First-principles data

scalar-relativistic r2SCAN run on neutral Ga atom interacting with a neutral Cd atom in vacuum, lowest state identified, negative values mean the cadmium end is negative finished: dipole moment (0.7 Å apart) = -2.02 D, dipole moment (0.8 Å apart) = -1.41 D, dipole moment (0.9 Å apart) = -0.62 D, dipole moment (1 Å apart) = -0.80 D, dipole moment (1.1 Å apart) = -0.32 D, dipole moment (1.2 Å apart) = -0.08 D
ωB97X-D3(BJ) run on gaseous Hf(N(SiH3)2)I3 finished: dipole moment = 2.38 D
PBE0-D3(BJ) run on gaseous cyclo[CH2CH2CH2CH2CH2] finished: dipole moment = 0.02 D, HOMO energy = -8.69 eV, theoretical HOMO-LUMO gap = 8.54 eV, zero-point energy = 370.0 kJ/mol, standard entropy at 298 K = 285 J/(mol K)
PBE0-D3(BJ) run on gaseous TaH4 finished: dipole moment = 0.00 D, HOMO energy = -5.73 eV, theoretical HOMO-LUMO gap = 2.76 eV, zero-point energy = 61.3 kJ/mol, standard entropy at 298 K = 252 J/(mol K), harmonic wavenumber of the strongest infrared band = 1858 cm-1